Formula	Space group	Method	C44 [GPa]	Poisson's ratio (Hill)
ScPtNiSn	#216	DFT-PBEsol	65.15	0.411